DFT results

Formula  Functional  Remark  Reaction enthalpy at 298 K [kJ/mol]  Reaction entropy at 298 K and 1 bar [J/(mol K)]
gas-phase reaction TaMe5 + H2O → TaMe4(OH) + CH4  PBE0-D3(BJ)  not checked against measurements  -165.1  6
the gas-phase reaction Ta(OtBu)5 + H2S → Ta(OtBu)4(SH) + tBuOH  PBE0-D3(BJ)  not checked against measurements  7.0  39